Computed values

HSE06 predicts that rhombohedral cadmium mercury beryllium sulfide Cd2HgBeS4 [R3m] has a calculated bandgap energy of 1.91 eV.
SevenNet-l3i5 (machine-learned potential) gives orthorhombic Mn-Co-Cd-In compound MnCo4Cd2In [Pmmm] (in the MnCo4Al2In lattice) (remark: without LO-TO splitting) a highest optical phonon frequency at Γ of 300 cm^-1.
PBEsol predicts that monoclinic lithium silver gold fluoride Li3Ag2AuF6 [C2/m] has a volume per atom of 11.8 Å³ per atom.
PBEsol+DMFT predicts that α-Sr2VO4 (under biaxial strain of +3% in the (001) plane, other dimensions fixed) has a largest paramagnetic-state d-shell local moment at long times of 0.777 Bohr magnetons, a max. instantaneous d moment of 1.576 Bohr magnetons and a ratio of the quasiparticle effective mass to the band mass of 2.271.
PBEsol gives tetragonal V-Rh-Zn compound V5RhZn2 [P-4m2] a lowest optical phonon frequency at Γ (imaginary shown as negative) of 133.7 cm^-1.
BLYP+D3 predicts that alpha-O [C2/m] (at 4.5 GPa) has a lowest optical phonon frequency at Γ (imaginary shown as negative) of 50.93 cm^-1.
r2SCAN+D3(BJ) gives tetragonal Ba-Zn-Cu compound Ba2ZnCu [P4/mmm] (in the Ba2AuCu lattice) a mean density of states in a window of roughly ±0.2 eV centred on EF of 1.062 states/eV per atom.
PBEsol predicts that tetragonal Sc-Zr-Ga compound ScZrGa [I4mm] (in the ScZrAl lattice) (remark: without LO-TO splitting) has a highest optical phonon frequency at Γ of 206 cm^-1.
mBEEF predicts that trigonal Mg-Ca-Pt-Al compound MgCaPt2Al2 [P-3m1] has a volume per atom of 19.0 Å³ per atom.
PET-OMat-S (machine-learned potential) predicts that tetragonal beryllium mercury telluride BeHg3Te4 [I-42m] has a volume per atom of 32.7 Å³ per atom.
PET-MAD-S 1.6+D3(BJ) (machine-learned potential) gives monoclinic Sn5GeAs6 [Cm] a lowest optical phonon frequency at Γ (imaginary shown as negative) of 46.73 cm^-1.
DD-RSH-CAM gives rhombohedral lead zinc selenide Pb3Zn2Se5 [R3m] a calculated bandgap energy of 1.35 eV.
HSE06 predicts that tetragonal ScB3As4 [P-4m2] (remark: without LO-TO splitting) has a highest optical phonon frequency at Γ of 737 cm^-1.
SevenNet-0 (machine-learned potential) gives orthorhombic indium gallium aluminum antimonide In3GaAl2Sb6 [Pmm2] (remark: without LO-TO splitting) a highest optical phonon frequency at Γ of 280 cm^-1.
optB88-vdW gives trigonal Ta-W-Mo compound TaWMo4 [P-3m1] an E_f of -0.07 eV per atom.
vdW-DF2 gives tetragonal Ta-Nb-W compound TaNb2W3 [P4/mmm] a calculated bandgap energy of 0.00 eV.